Relaxed structures from a DFT study of the step MoO2Cl2 → MoOCl2* + O* on bare Ir(111)

They can include metastable forms, forms that only their symmetry keeps from distorting, and reference structures, such as a clean host or a free molecule. Many lattices were held, and may come from another functional. Learned potentials proposed many of the starting structures, and made any amorphous part.

A slab (2 Cl, 64 Ir, 1 Mo and 2 O atoms), relaxed in r2SCAN+rVV10 with the first 32 atoms held:
69
Lattice="10.8437 0 0 -5.4218 9.3909 0 0 0 20" pbc="T T F"
Ir 0 1.565 4.75
Ir 2.711 1.565 4.75
Ir 5.422 1.565 4.75
Ir 8.133 1.565 4.75
Ir -1.355 3.913 4.75
Ir 1.355 3.913 4.75
Ir 4.066 3.913 4.75
Ir 6.777 3.913 4.75
Ir -2.711 6.261 4.75
Ir 0 6.261 4.75
Ir 2.711 6.261 4.75
Ir 5.422 6.261 4.75
Ir -4.066 8.608 4.75
Ir -1.355 8.608 4.75
Ir 1.355 8.608 4.75
Ir 4.066 8.608 4.75
Ir 1.355 0.783 6.963
Ir 4.066 0.783 6.963
Ir 6.777 0.783 6.963
Ir 9.488 0.783 6.963
Ir 0 3.13 6.963
Ir 2.711 3.13 6.963
Ir 5.422 3.13 6.963
Ir 8.133 3.13 6.963
Ir -1.356 5.478 6.963
Ir 1.355 5.478 6.963
Ir 4.066 5.478 6.963
Ir 6.777 5.478 6.963
Ir -2.711 7.826 6.963
Ir 0 7.826 6.963
Ir 2.711 7.826 6.963
Ir 5.422 7.826 6.963
Ir 0.008 0.004 9.145
Ir 2.716 0.004 9.14
Ir -1.346 2.35 9.148
Ir -4.063 7.041 9.145
Ir 0.005 9.387 9.14
Ir 2.717 9.384 9.144
Ir 1.38 2.346 9.163
Ir 4.069 2.348 9.155
Ir 6.769 2.338 9.163
Ir -2.702 4.691 9.151
Ir 0.015 4.692 9.152
Ir 2.711 4.701 9.196
Ir 5.403 4.684 9.184
Ir 1.367 7.032 9.167
Ir 4.063 7.031 9.166
Ir -1.344 7.053 9.166
Ir 0.001 1.564 11.331
Ir 8.139 1.567 11.332
Ir -1.359 3.907 11.338
Ir 6.802 3.902 11.332
Ir -2.708 6.275 11.333
Ir -0.04 6.278 11.335
Ir 5.467 6.263 11.33
Ir -4.109 8.585 11.336
Ir 1.395 8.613 11.325
Ir 4.077 8.626 11.323
Ir 2.677 1.534 11.387
Ir 5.475 1.556 11.394
Ir 1.302 3.88 11.441
Ir 4.139 3.915 11.409
Ir -1.349 8.581 11.406
Ir 2.712 6.31 11.49
O 4.078 0.779 12.681
O 3.895 3.719 13.544
Mo 2.337 4.498 13.496
Cl 2.662 6.76 13.967
Cl 0.94 3.945 15.182

A slab (2 Cl, 64 Ir, 1 Mo and 2 O atoms), relaxed in rev-vdW-DF2 with the first 32 atoms held:
69
Lattice="10.8437 0 0 -5.4218 9.3909 0 0 0 20" pbc="T T F"
Ir 0 1.565 4.75
Ir 2.711 1.565 4.75
Ir 5.422 1.565 4.75
Ir 8.133 1.565 4.75
Ir -1.355 3.913 4.75
Ir 1.355 3.913 4.75
Ir 4.066 3.913 4.75
Ir 6.777 3.913 4.75
Ir -2.711 6.261 4.75
Ir 0 6.261 4.75
Ir 2.711 6.261 4.75
Ir 5.422 6.261 4.75
Ir -4.066 8.608 4.75
Ir -1.355 8.608 4.75
Ir 1.355 8.608 4.75
Ir 4.066 8.608 4.75
Ir 1.355 0.783 6.963
Ir 4.066 0.783 6.963
Ir 6.777 0.783 6.963
Ir 9.488 0.783 6.963
Ir 0 3.13 6.963
Ir 2.711 3.13 6.963
Ir 5.422 3.13 6.963
Ir 8.133 3.13 6.963
Ir -1.356 5.478 6.963
Ir 1.355 5.478 6.963
Ir 4.066 5.478 6.963
Ir 6.777 5.478 6.963
Ir -2.711 7.826 6.963
Ir 0 7.826 6.963
Ir 2.711 7.826 6.963
Ir 5.422 7.826 6.963
Ir 0.007 0.003 9.16
Ir 2.716 0.003 9.158
Ir -1.347 2.349 9.163
Ir 1.378 2.346 9.181
Ir 4.068 2.349 9.172
Ir 6.769 2.339 9.181
Ir -2.704 4.691 9.166
Ir 0.014 4.692 9.168
Ir 2.711 4.701 9.208
Ir 5.405 4.685 9.199
Ir -4.063 7.041 9.161
Ir 1.366 7.034 9.181
Ir 4.064 7.033 9.18
Ir -1.346 7.052 9.184
Ir 0.003 9.388 9.158
Ir 2.716 9.385 9.16
Ir 2.682 1.538 11.411
Ir -0.002 1.563 11.359
Ir 5.468 1.556 11.418
Ir 8.14 1.567 11.361
Ir -1.359 3.907 11.366
Ir 4.133 3.918 11.438
Ir 6.801 3.904 11.362
Ir -2.71 6.272 11.362
Ir -0.035 6.275 11.365
Ir 5.46 6.264 11.359
Ir -4.107 8.587 11.365
Ir -1.352 8.583 11.43
Ir 1.392 8.611 11.354
Ir 4.074 8.624 11.353
Ir 1.305 3.884 11.465
Ir 2.71 6.306 11.505
O 4.077 0.778 12.731
Mo 2.339 4.512 13.545
O 3.902 3.722 13.597
Cl 2.658 6.767 14.041
Cl 0.907 3.929 15.198

A slab (2 Cl, 64 Ir, 1 Mo and 2 O atoms), relaxed in PBEsol with the first 32 atoms held:
69
Lattice="10.8437 0 0 -5.4218 9.3909 0 0 0 20" pbc="T T F"
Ir 0 1.565 4.75
Ir 2.711 1.565 4.75
Ir 5.422 1.565 4.75
Ir 8.133 1.565 4.75
Ir -1.355 3.913 4.75
Ir 1.355 3.913 4.75
Ir 4.066 3.913 4.75
Ir 6.777 3.913 4.75
Ir -2.711 6.261 4.75
Ir 0 6.261 4.75
Ir 2.711 6.261 4.75
Ir 5.422 6.261 4.75
Ir -4.066 8.608 4.75
Ir -1.355 8.608 4.75
Ir 1.355 8.608 4.75
Ir 4.066 8.608 4.75
Ir 1.355 0.783 6.963
Ir 4.066 0.783 6.963
Ir 6.777 0.783 6.963
Ir 9.488 0.783 6.963
Ir 0 3.13 6.963
Ir 2.711 3.13 6.963
Ir 5.422 3.13 6.963
Ir 8.133 3.13 6.963
Ir -1.356 5.478 6.963
Ir 1.355 5.478 6.963
Ir 4.066 5.478 6.963
Ir 6.777 5.478 6.963
Ir -2.711 7.826 6.963
Ir 0 7.826 6.963
Ir 2.711 7.826 6.963
Ir 5.422 7.826 6.963
Ir 0.006 0.003 9.132
Ir 2.715 0.004 9.129
Ir -1.347 2.349 9.134
Ir 6.769 2.339 9.149
Ir 4.069 2.351 9.145
Ir -2.704 4.692 9.137
Ir 0.013 4.694 9.139
Ir -4.064 7.041 9.131
Ir 0.004 9.388 9.13
Ir 2.717 9.384 9.131
Ir 1.38 2.346 9.151
Ir 2.711 4.701 9.182
Ir 5.402 4.685 9.169
Ir 1.368 7.032 9.157
Ir 4.061 7.03 9.156
Ir -1.345 7.054 9.152
Ir -0.001 1.563 11.304
Ir 8.139 1.568 11.305
Ir -1.361 3.907 11.311
Ir 6.804 3.903 11.305
Ir -2.709 6.274 11.305
Ir -0.04 6.274 11.311
Ir 5.467 6.265 11.304
Ir -4.108 8.586 11.309
Ir 1.392 8.617 11.301
Ir 4.078 8.63 11.299
Ir 2.684 1.532 11.359
Ir 5.468 1.553 11.361
Ir 1.294 3.878 11.405
Ir 4.141 3.914 11.387
Ir -1.351 8.586 11.37
Ir 2.711 6.317 11.46
O 4.08 0.776 12.655
O 3.924 3.734 13.496
Mo 2.355 4.503 13.455
Cl 2.662 6.759 13.886
Cl 1.007 3.968 15.174
